Formula  Space group  System  Functional  Remark  Result
a-Al$_2$O$_3$  -  reaction Al-O + HBr → Al-Br + H-O of one molecule with one Al-O bond, final state of the reaction at one typical site: 1.74 Å bond, attacked Al with 4 O neighbors, leaving O with 3 Al neighbors, angles to the bond 114° and 116°  r²SCAN+rVV10  a learned potential made the glass; other bonds change too; the attacked bond doesn't fully break  distance of the departing oxygen atom from the attacked aluminum atom 1.86 Å; separation between the Al under attack and the incoming molecule's Br 2.46 Å; distance between the attacking molecule's bromine and the transferring hydrogen 4.50 Å; leaving O–transferred H separation 0.98 Å
reaction 2 Ni(PF3)4(g) + SiCl4(g) + 2 H2(g) → Ni2Si(s) + 8 PF3(g) + 4 HCl(g)  -  -  r²SCAN+rVV10//rev-vdW-DF2  this method missed its lab check, putting depositions too far uphill  reaction energy from total electronic energies 6.83 eV; Gibbs free energy of reaction at 200 °C and 1 bar partial pressure of each gas 1.00 eV; Gibbs free energy of reaction at 300 °C and 1 bar partial pressure of each gas -0.10 eV; Gibbs free energy of reaction at 400 °C and 1 bar partial pressure of each gas -1.19 eV
isolated neutral Ar–Sr atom pair  -  lowest state found, impact parameter b = 0, vs. E$_{cm}$  scalar-relativistic MP2  not checked against measurements; less sure, as one determinant describes the pair poorly  turning-point distance for a collision energy of 100 eV 1.095 Å
amorphous In-Ga oxide (In:Ga = 3:1)  -  O atom (bonded to 4 In at 2.14 to 2.35 Å), defect-free, quenched sample 4  LAK on r²SCAN geometries  such values missed their lab check; a learned potential made the glass  C_Q(¹⁷O) 2.68 MHz
zinc-blende GaAs  F-43m  vacancy of As, charge +2, spin 1/2, about C3v symmetry, nucleus: As with 4 Ga at 2.45 to 2.46 Å, 6.03 Å from the atom with the most spin, mean of 6 alike  r²SCAN on HSE06 geometries  this charge is never the stable one; the sign means little, as η is near 1  ⁷⁵As NQCC 9.09 MHz
Al  #225  cleavage through a sheet of Re on Al sites in the (111) plane, Re areal density 3.63 nm⁻², i.e. 1 per 4 in-plane primitive cells, uncharged cell, interlayer spacing 2.30 Å at the cut  r²SCAN+rVV10 on r²SCAN geometries  the same calculation in r2SCAN missed its lab check  segregation energy per Re atom from the bulk to the relaxed fracture surface (negative for an embrittler) 0.69 eV; relative shift of the relaxed separation work from the pure-crystal value 18.2 %
bare W(110)  -  MoCl5 adsorbed on a full inhibitor layer of butylphosphonic acid (bound by BuPO3H2 → PC4H10O3* + ½ H2; 5.4 per nm²), 1.48 nm² cell  r²SCAN+rVV10  not checked against measurements; the adsorbed precursor is ionized, so this holds only at about one per cell  adsorption energy for molecular (undissociated) adsorption, negative if favorable -2.08 eV
hydroxylated monoclinic ZrO2(-111), with 4.5 bridging OH per nm²  -  tetrakis(dimethylamido)hafnium adsorbed on a full inhibitor layer of (dimethylamino)trimethylsilane (bound by SiMe3(NMe2) + H* → SiC3H9* + C2H7N; 3.0 per nm²), 1.33 nm² cell  HSE06-D3(BJ)//r²SCAN+rVV10  not checked against measurements  adsorption energy for molecular (undissociated) adsorption, negative if favorable -0.78 eV
Cl-covered Si(001)-2×1  -  reaction Sn (second layer) + Si (top layer) → Sn (top layer) + Si (second layer) (direct exchange between the top two layers; the two bonded atoms swap places directly, with no adatom or vacancy to help), 2.36 nm² cell  transition-state theory on HSE06-D3(BJ)//r²SCAN+rVV10  not checked against measurements  base-10 logarithm of the barrier-crossing rate constant in s⁻¹ at 400 °C -9.2; base-10 logarithm of the barrier-crossing rate constant in s⁻¹ at 600 °C -4.1; base-10 logarithm of the barrier-crossing rate constant in s⁻¹ at 800 °C -0.8; base-10 logarithm of the barrier-crossing rate constant in s⁻¹ at 1000 °C 1.4
C  Fd-3m  Be on C's site next to O on C's site, charge -2, Cs symmetry, atom: the defect's Be, with 1 O and 3 C as neighbours  HSE06 at r²SCAN's lattice  -  highest single-atom vibrational wavenumber with all other atoms frozen 1009 cm^-1
precomplex for the vapor-phase addition of MoCl$_5$ to cyclic OSiH$_2$OSiH$_2$OSiH$_2$ forming Mo(OSiH$_2$OSiH$_2$OSiH$_2$Cl)Cl$_4$  -  doublet; second reactant: a molecular model of a siloxane ring of three Si; surface modeled: silica  PW6B95-D3(BJ)//ωB97X-D3(BJ)  not checked against measurements  H − H(separated reactants) at 298 K -46.8 kJ/mol
amorphous 10:1:1 indium-gallium-zinc oxide  -  O atom (bonded to 3 In; 3.19 Å from the defect) at an O vacancy (charge 0; the missing O was bonded to 2 In and 1 Zn; nearest metals In at 1.7 Å, In at 1.9 Å, Zn at 2.1 Å, In at 3.4 Å and In at 3.5 Å)  HSE06 on r²SCAN geometries  such values missed their lab check; a learned potential made the glass; it may ionize in a larger cell  C_Q(¹⁷O) -3.82 MHz